First-principles data

InPd3Ca2Ge4 (P-4m2) was studied in r2SCAN meta-GGA, where its distance between the nearest palladium and germanium atoms equals 2.44 Å, its distance between the nearest indium and germanium atoms equals 2.69 Å and its distance between the nearest calcium and germanium atoms equals 3.21 Å.

Bi3SrBa4O12 (C2/m) was studied in r2SCAN meta-GGA, where its distance between the nearest bismuth and oxygen atoms equals 2.05 Å, its distance between the nearest strontium and oxygen atoms equals 2.38 Å and its distance between the nearest barium and oxygen atoms equals 2.61 Å.

Within r2SCAN+rVV10, 1T-TaTe2 (P-3m1) is found to have a distance between the nearest tantalum and tellurium atoms of 2.79 Å.

Nb6NiPd (I4/mmm) was studied in r2SCAN meta-GGA, where its distance between nearest niobium atoms equals 2.79 Å, its distance between the nearest niobium and nickel atoms equals 2.79 Å and its distance between the nearest niobium and palladium atoms equals 2.79 Å.